First-principles data

| Compound | System | Functional | Remark | Mean effective coordination number of Ca | Mean bond length of Ca [Å] | Mean Bader charge of Ca [e] | Shortest distance from Ca to O vacancy [Å] | Mean change in the bond vectors far from the dopants [Å] |
|---|---|---|---|---|---|---|---|---|
| a free-standing (100) film of 6 cation layers cut from polar orthorhombic (Pca21) ZrO2 | polar axis c, 1×2 cell, bare, doped with 1 Ca for Zr and 1 O vacancy per 51 Å² cell, dopants in the second cation layer | r2SCAN+rVV10 | not checked against measurements | 5.7 | 2.310 | 1.58 | 2.05 | 0.03 |